DFT results

HSE run on wurtzite aluminum nitride, Sc_Al-N_i associate, charge +1, spin 1, about Cs symmetry, nucleus: Sc with 6 N at 2.02 to 2.55 Å, part of the defect, 2.14 Å from the atom with the most spin (remark: transition-metal guests' couplings missed their lab check) finished: smallest-magnitude principal value of the ⁴⁵Sc hyperfine tensor = 4.26 MHz, intermediate-magnitude principal value of the ⁴⁵Sc hyperfine tensor = -4.35 MHz, largest-magnitude principal ⁴⁵Sc HFCC = -4.36 MHz, core-polarization contribution to the ⁴⁵Sc isotropic hyperfine coupling constant = -3.32 MHz